[GGA-PBEsol] Ni5Co2Sn (space group I4/mmm): density ρ = 9.616 g cm⁻³, mean nearest-neighbour distance = 2.450 angstrom, lattice parameter a = 3.579 angstrom, unit-cell parameter c = 14.29 angstrom, average nearest-neighbor distance at the 12-coordinate Co site = 2.466 angstrom
[r2SCAN meta-GGA] Zr2TiS6 (space group P-31m): effective mass of electrons = 0.70 m_e
[r2SCAN meta-GGA] Pb₄SSe₂Te (space group Cmmm, no. 65): E − E(P2/m ordering) = -15.46 meV per atom
[r2SCAN meta-GGA] MnRu₂Li (space group Fm3̄m, no. 225) (remark: not the ground state; doubtful): volume per atom = 12.7 Å³ per atom